DFT results

With r²SCAN+rVV10, we obtain for Zr(In) in InSb-I a distance from the Zr atom to its nearest neighbour, Sb (charge +1) of 2.83 Å and a displacement of the Zr atom from the lattice site (charge +1) of 0.14 Å. With HSE, we obtain for Zr(Ga) in zincblende GaSb (space group F-43m) a distance from the Zr atom to its nearest neighbour, Sb (charge +1) of 2.86 Å, a displacement of the Zr atom from the lattice site (charge +1) of 2.43 Å, a distance from the Zr atom to its nearest neighbour, Ga (charge 0) of 2.83 Å, a displacement of the Zr atom from the lattice site (charge 0) of 2.44 Å, a distance from the Zr atom to its nearest neighbour, Ga (charge -1) of 2.82 Å and a displacement of the Zr atom from the lattice site (charge -1) of 2.45 Å.